DFT results

The Y-H pair (Y_Hf–H_i) in monoclinic HfO2 (charge 0, atom: Y with 7 O at 2.15 to 2.35 Å and 1 H at 2.71 Å, part of the defect) was studied in PBEsol ΔSCF on r2SCAN geometries (remark: such values missed their lab check, which had only other elements), where its Y 3d BE shift referenced to the yttrium-on-hafnium defect with charge -1 equals 0.41 eV.
the aqueous cleavage of the Si-O bond of Si(OH)2F-OSi(OH)3 (a cluster model of SiO2) by acid hydrolysis with H3O⁺ (3 further explicit waters, etchant at 1 mol/L, associative path) was studied in r2SCAN-D4/SMD//B3LYP-D4 (remark: this method missed its lab check; probably too high, as the hydronium must stay beside the bond), where its effective activation Gibbs energy at 25 °C (maximum rise above the lowest preceding minimum, reactants included) equals 70.3 kJ/mol and its log₁₀(k_TST/s⁻¹) per bond (25 °C, [etchant] = 1 M) equals 0.5.
Within DD-RSH-CAM, Ce substituting for Zr (Ce_Zr) in ordered Hf0.5Zr0.5O2 in P21, No. 4 (ordered alloy) (remark: not checked against measurements) is found to have a ZPL for capture of a valence-band hole (initial charge state -1) of 4.21 eV, a Franck–Condon shift for hole capture at charge -1 of 1.18 eV, an average phonon energy for hole capture in charge state -1 of 75 meV, a lower limit of the Huang-Rhys parameter for hole capture at q = -1 of 15.6, a classical barrier height E_b for nonradiative h⁺ capture at q = -1 of 1.96 eV and a luminescence band maximum for radiative capture of a hole by the defect with charge -1 of 3.04 eV.
Within DFT (r2SCAN), YRh3Si2 in Imma (r2SCAN structure, axes c < a < b) is found to have a Fermi velocity averaged over the Fermi surface of 5.70 ×10⁵ m/s.
gaseous TaHCl3 (name: trichlorohydridotantalum) was studied in ωB97M-V//ωB97X-D3(BJ), where its Ta 5d character of the excess-electron orbital in the relaxed anion equals 80 %, its Cl 3p character of the excess-electron orbital in the relaxed anion equals 15 %, its contribution from outside the free atoms' occupied shells to the extra electron's orbital in the optimised anion equals 5 % and its r_rms (added-electron orbital, anion at its optimized geometry) equals 1.6 Å.
An O atom (bonded to 1 In and 2 Ga; 2.73 Å from the defect) at an O vacancy holding one H (charge +1; as H on metal; the missing O was bonded to 1 In and 2 Ga; nearest metals Ga at 1.8 Å, In at 1.9 Å, Ga at 2.2 Å, Ga at 3.6 Å and Ga at 3.7 Å) in non-crystalline In–Ga–Zn oxide with [In]:[Ga]:[Zn] = 1:2:1 was studied in HSE06 on r2SCAN geometries (remark: such values missed their lab check; a learned potential made the glass; includes a lasting rearrangement of the glass), where its ¹⁷O C_Q equals 5.14 MHz.
Co(acac)2* + H* → Co(acac)* + Hacac* on Co(0001) (Hacac: acetylacetone (enol), acac: acetylacetonate) was studied in harmonic transition-state theory on optB88-vdW//rev-vdW-DF2 (remark: the same calculation in rev-vdW-DF2 missed its lab check on barriers; only an estimate, as no saddle converged), where its lg(k_f/s⁻¹) at 200 °C, site-normalised, unit coverages equals -3.6, its lg(k_f/s⁻¹) at 300 °C, site-normalised, unit coverages equals -0.4, its lg(k_f/s⁻¹) at 400 °C, site-normalised, unit coverages equals 1.9 and its log₁₀(k_−1/s⁻¹), reverse step, per site with θ = 1 for each reacting adsorbate, T = 300 °C equals 7.5.
the gas-phase reaction Ru(MeCp)(dmpd) → Ru(MeCp) + dmpd (dmpd: 2,4-dimethylpentadienyl) was studied in PBE0-D3(BJ) (remark: not checked against measurements), where its DH_298 (bond dissociation enthalpy) equals 496.0 kJ/mol and its entropy change of the reaction at 298 K and 1 bar equals 224 J/(mol K).
HfCl4 adsorbed on a full inhibitor layer of benzenethiol (bound by PhSH + NH2* → C6H5S* + NH3; 3.4 per nm²) on amorphous Si3N4 with 4.3×10¹⁴ cm⁻² NH2 and 4.3×10¹⁴ cm⁻² NH (supercell area of 1.16 nm²) was studied in ωB97M-V//r2SCAN+rVV10 (remark: not checked against measurements; one patch of a glass that a learned potential made; the slab has a lower form), where its energy of molecular adsorption, with negative values meaning bound equals -0.55 eV.
An O atom (bonded to 3 In; 3.94 Å from the defect) at an O vacancy holding two H (charge 0; as two H on metals; the missing O was bonded to 2 In and 1 Zn; nearest metals In at 2.1 Å, In at 2.1 Å, Zn at 2.2 Å, In at 3.2 Å and Zn at 3.2 Å) in non-crystalline In–Ga–Zn oxide with [In]:[Ga]:[Zn] = 5:1:3 was studied in LAK on r2SCAN geometries (remark: such values missed their lab check; a learned potential made the glass), where its ¹⁷O C_Q equals 2.10 MHz.
Within transition-state theory on r2SCAN+rVV10, the reaction AcOH → OAc* + H* (by O-H scission, opening one of the surface's Si-O bonds; AcOH = acetic acid) on amorphous SiO2 with 4.1 OH per nm² (1.45 nm² cell, gas at 10 Pa) (remark: this method missed its lab check on sticking probabilities; a lower path may exist; one patch of a glass that a learned potential made; the product can fall back, so it assumes a further step that takes 1 s; the slab has a lower form; with estimated vibrations) is found to have a lg(r_net / s⁻¹) per site, competing pathways excluded, T = 150 °C of -6.7, a lg(r_net / s⁻¹) per site, competing pathways excluded, T = 250 °C of -6.0, a lg(r_net / s⁻¹) per site, competing pathways excluded, T = 350 °C of -7.1 and a lg(r_net / s⁻¹) per site, competing pathways excluded, T = 450 °C of -8.1.
Within LAK on r2SCAN geometries, β-Ga2O3 (space group C2/m) doped with 3.2×10²¹ cm⁻³ W (8.33% substitution on the Ga sublattice) (neutral dopant in a periodic supercell, site coordinated by 6 O, undoped r2SCAN lattice parameters, C_s site symmetry, without SOC) (remark: not checked against measurements) is found to have a mean energy of the minority-spin W d level in the conduction band (above the valence band edge) of 6.66 eV, a bottom of the minority-spin W d level in the conduction band (above the valence band edge) of 6.15 eV, a top of the minority-spin W d level in the conduction band (above the valence band edge) of 7.27 eV, an occupied fraction of the W d-derived minority-spin level inside the conduction band of 0.0 % and a share on W of the minority-spin W d level in the conduction band of 59 %.
Within HSE06 ΔSCF, a Hf atom (bonded to 6 O at 2.05 to 2.10 Å; 2.2 Å from the defect's centre; 4.1 Å into the orthorhombic Hf0.5Zr0.5O2 from the interface) at an O vacancy (charge +2; 5.7 Å into the orthorhombic Hf0.5Zr0.5O2 from the interface) in a stack of orthorhombic Hf0.5Zr0.5O2(100) film on an amorphous SiO2 substrate (remark: atoms' shifts narrowly missed their lab check; one small model of the interface; the alloy is an ordered stand-in; atoms move off their sites; the defect has rebonded away from its first site; the frozen core made Hf's shifts 21% too large in test molecules) is found to have a ΔE_B(Hf 4f) relative to the same atom in the defect-free system of 0.47 eV.
The reaction O-H* + O-AlMe2* → (O)2AlMe* + CH4 (later ligand exchange; following O-H* + AlMe3 → O-AlMe2* + CH4; the grafted Al is bonded to one O and one OH of the surface) on hydroxyl-terminated α-Al2O3(0001), 15.3 bridging OH per nm² (surface supercell of 1.37 nm²) was studied in ωB97M-V//r2SCAN+rVV10 (remark: r2SCAN+rVV10 missed its lab check on barriers), where its activation energy equals 0.88 eV and its reverse activation energy from the adsorbed products equals 2.08 eV.
A free-standing wire, 1.07 nm across and running along [0001], of TaN in P-6m2, No. 187 (24 atoms per unit cell, composition Ta12N12, T = 300 K, transport along the wire axis) was studied in RPBE on rescaled r2SCAN geometries (remark: not checked against measurements; functionals differ widely on its moments; another spin state competes), where its ballistic conductance G_b equals 8.24 G₀, its area-normalized ballistic conductance equals 0.700 ×10¹⁵ S/m², its ballistic conductance per unit area relative to bulk equals 25.0, its fraction of bulk conductivity at the same constant scattering time equals 29.4 and its fraction of the ballistic conductance carried by the more conductive spin channel equals 50 %.
Pca2₁ Hf0.5Zr0.5O2 with 12.5% Sc on cation sites, compensated by vacancies on 3.12% of O sites ((111) growth plane, +2% biaxial strain, disorder represented by a single quasi-random Hf14Zr14Sc4O62 supercell) was studied in r2SCAN+rVV10 (remark: the polar phase is strongly distorted), where its density ρ equals 7.523 g/cm³ and its effective polar phonon frequency equals 239 1/cm.
The band of the C-H stretch of CH2 bonded to C and N (the higher in wavenumber of 2 such; one mode per cell) at the reacting site after the step O-H* + Hf(NEtMe)4 → O-Hf(NEtMe)3* + HNEtMe on Ge(100)-(2×1), with one OH and one H on each dimer, and every OH on the same side of the row (1.3 nm² cell) was studied in rev-vdW-DF2 (remark: the product may have lower forms), where its harmonic frequency ω equals 2941 1/cm.
Within RPBE on r2SCAN+rVV10 geometries, (0001)-oriented wurtzite Al0.75Y0.25N between short-circuited nitrogen-terminated TaN(111) electrodes (t_FE = 8 cation layers, ordered alloy (minority-cation zigzag chains), B1-TaN strained to match the FE, single domain, abrupt electrode/FE interfaces) (remark: the same calculation in HSE06 missed its lab check; the electrode is strained by up to 7.8%; an electrode reconstructed) is found to have an n-type Schottky barrier with polarisation pointing away from the interface of 0.84 eV, an electron Schottky barrier height with polarization pointing toward the interface of 1.11 eV, a hole barrier Φ_h at the interface with negative bound polarization charge of 1.97 eV and a hole Schottky barrier height with polarization pointing toward the interface of 1.71 eV.
An O atom (neighbours Ga at 1.84 Å (which has 4 O), Zn at 1.96 Å (4 O), In at 2.15 Å (4 O); 2.68 Å from the defect) at an O vacancy (charge +1; the missing O was bonded to 2 In and 1 Ga; nearest metals In at 1.1 Å, In at 2.4 Å, Ga at 2.9 Å, Ga at 3.3 Å and Zn at 3.7 Å) in a-InGaZnO4 (cooling rate 270 K/ps) was studied in LAK on r2SCAN geometries (remark: not checked against measurements; a learned potential made the glass; the structure isn't a minimum in HSE06; this form is never the stable one in HSE06), where its ¹⁷O isotropic hyperfine coupling constant equals -79.0 MHz, its ¹⁷O hyperfine principal value (smallest in magnitude) equals -67.0 MHz, its intermediate-magnitude principal value of the ¹⁷O hyperfine tensor equals -67.0 MHz and its principal ¹⁷O hyperfine coupling constant of largest magnitude equals -104 MHz.
An H atom (neighbours Ga at 1.66 Å (which has 3 O), Ga at 1.78 Å (4 O); nearest O at 2.56 and 2.57 Å) at an O vacancy holding one H (charge 0; as H on metal; the missing O was bonded to 3 Ga; nearest metals Ga at 1.7 Å, Ga at 1.8 Å, Ga at 2.4 Å, Ga at 3.4 Å and Ga at 3.7 Å) in amorphous Ga-Zn oxide (Ga:Zn = 5:1) was studied in DFT (r2SCAN) (remark: not checked against measurements; a learned potential made the glass; this form is never the stable one in HSE06), where its isotropic hyperfine coupling a_iso(¹H) equals 3 MHz, its smallest-magnitude eigenvalue of the ¹H hyperfine matrix equals 1.8 MHz, its ¹H hyperfine coupling tensor principal component (intermediate in magnitude) equals 2.1 MHz and its strongest principal hyperfine coupling to the hydrogen-1 nucleus equals 5.0 MHz.
an O vacancy near the interface of amorphous Al2O3 on amorphous In3GaZn2O8 (5.4 Å into the amorphous In3GaZn2O8 from interface 1, at a site bonded to 3 In + 1 Zn) was studied in TASK (remark: one site in one model; the glass itself may hold the carrier; a nearby site is lower; a lower state of another sort isn't counted; not converged with the cell's size; a lower structure may be missing; the same calculation in HSE06 missed its lab check), where its (+2/0) charge transition level above the VBM of amorphous In3GaZn2O8 equals 1.82 eV.
Within HSE06 + Boltzmann transport with a constant mean free path, Mo6YSe8 in R-3, No. 148 (r2SCAN-optimized geometry) (remark: the same calculation in r2SCAN missed its lab check; the mean Hall coefficient's sign depends on the scattering that is assumed; so anisotropic that a polycrystal's value can lie far from the mean) is found to have an ordinary R_H at 295 K (H ∥ a, low-field limit, negative if electron-like) of 9.86 ×10⁻¹⁰ m³/C, an ordinary weak-field Hall coefficient at 295 K with the field along the c axis (negative for electron-like carriers) of -31.6 ×10⁻¹⁰ m³/C and a directionally averaged low-field Hall coefficient R_0 at T = 295 K of -3.94 ×10⁻¹⁰ m³/C.
Within optB88-vdW on rev-vdW-DF2 geometries, an ordered monolayer of the alkyne C10H18 (R-C≡CH → RCC* + ½ H2, R = octyl) on bare Mo(110) (4.09 molecules per nm², 2 per cell) (remark: this kind of calculation missed its lab check; such changes were mostly too negative; noisy by about 0.05 eV) is found to have a work function difference (coated minus uncoated) of -0.82 eV.
Within r2SCAN+rVV10, an N atom (bonded to C and Ta) of gaseous (tert-butylimido)tris(ethylmethylamido)tantalum (Ta(NtBu)(NEtMe)3) (in the isolated-molecule limit) is found to have a N–C bond length of 1.43 Å and a N–Ta bond length of 1.78 Å.
Within DFT (r2SCAN), hexagonal SiC (4H, P6₃mc) with 1.3×10²¹ As atoms/cm³ occupying 2.78% of the Si positions (periodic array of neutral dopants, site beside 4 C (quasi-cubic), at the undoped r2SCAN lattice, site symmetry 3m) (remark: not checked against measurements; another form is close in energy, and other methods may prefer it) is found to have a mean bond distance between the arsenic atom and its first neighbours of 1.929 Å, a minimum nearest-neighbour distance of As of 1.929 Å, a longest bond distance from As to its first coordination shell of 1.930 Å, a displacement of the As atom from its ideal lattice site of 0.01 Å, an average nearest-neighbor distance of the replaced atom in the undoped crystal of 1.885 Å and a mean Δa/a_0 (free cell) of 0.131 %.
Within DFT (r2SCAN), wurtzite GaN doped with 33.3% Y on the cation sites ((0001) thin film under +2% biaxial strain, one quasirandom Ga32Y16N48 supercell, monodomain state) (remark: not checked against measurements) is found to have a C11 of 220 GPa, a C12 of 112 GPa, a C13 of 105 GPa, a C33 of 200 GPa and a C44 of 73 GPa.
Within CCSD(T)//PBE0-D3(BJ), the gas-phase reaction Mo(OMe)6 + H2O → Mo(OH)(OMe)5 + MeOH (remark: not checked against measurements) is found to have a ΔH(298 K) of reaction of 19.2 kJ/mol.
the Ge–F bond-breaking reaction of Ge(OH)3-F with water in the aqueous phase (3 additional explicit water molecules, pure water, associative mechanism) was studied in DLPNO-CCSD(T)/CBS//B3LYP-D4 plus ωB97M-V/SMD solvation (remark: this method missed its lab check), where its ΔG of the reactant complex vs. separated reactants (25 °C) equals 11.7 kJ/mol, its Gibbs free energy of the first transition state (Ge-O bond formation) relative to the separated reactants at 25 °C equals 22.3 kJ/mol, its ΔG for forming the first intermediate, an adduct, from the separate reactants at 25 °C equals 13.7 kJ/mol, its Gibbs free energy of the second intermediate (adduct) relative to the separated reactants at 25 °C equals 35.9 kJ/mol, its Gibbs free energy of TS3 (Ge-F bond cleavage) relative to the separated reactants at 25 °C equals 49.2 kJ/mol and its Gibbs free energy change from the separated reactants to the product complex at 25 °C equals 22.9 kJ/mol.
Within rev-vdW-DF2, the CHC adlayer on the Si-terminated C49-TiSi2(021) surface (a < c < b) (A = 1.36 nm²) (remark: the surface itself rearranges) is found to have a φ (coverage 5.2 nm⁻²) of 4.36 eV, an average Bader charge per adsorbate at a coverage of 5.2 nm⁻² of -2.25 e, a φ (coverage 7.4 nm⁻²) of 3.88 eV, an average Bader charge per adsorbate at a coverage of 7.4 nm⁻² of -2.31 e, a φ (coverage 8.1 nm⁻²) of 3.82 eV and an average Bader charge per adsorbate at a coverage of 8.1 nm⁻² of -2.37 e.
The Mg-N pair (Mg_Ga–N_O) in beta-Ga2O3 in C2/m, No. 12 (lowest-energy structure taken separately for each charge) was studied in DD-r2SCAN (remark: not checked against measurements), where its relaxation volume ΔV_rel of the +3 charge state, Fermi energy at the valence band edge equals 11.5 Å^3 and its trace of the relaxation volume tensor for q = +3, E_F at the CBM equals 33.0 Å^3.
A Si dangling bond (backed by three Si, a centre of the Pb family) near the interface of nitrided SiO2 on Si(110) (z = 1.0 Å into Si, with z = 0 at interface 2) was studied in hybrid DFT (HSE06) (remark: one site in one model; shallow levels aren't counted), where its charge state of lowest formation energy with E_F at the silicon valence band edge equals 1 e and its thermodynamically stable charge state for E_F at the Si CBM equals -1 e.
Within PBE0-D3(BJ), gaseous GeH is found to have a Ge-H bond distance, center to ligand of 1.597 Å, a central Ge atomic charge from intrinsic atomic orbitals of 0.10 e and an atoms-in-molecules (AIM) charge of the central Ge atom of 0.42 e.